formula	symmetry	case	functional	remark	result
(100) Ni3Sn surface	Pmmn	8.4-Å-thick slab	DFT-PBE	doubtful: it includes the strain energy of another functional's geometry	surface energy 1.24 J/m²
(001) BC8 carbon surface	-	8.9 Å layer with hydrogen surface passivation	DFT-PBEsol	-	electron affinity 0.92 eV